r2SCAN meta-GGA gives a nearest-neighbor Sn_Ga–V_N pair in gallium(III) nitride (net charge 0 e) (remark: such values missed their lab check, which had only other elements) an initial-state Ga 2p binding-energy shift from the perfect crystal (one atom 5.5 Å from the defect's centre) of -0.12 eV.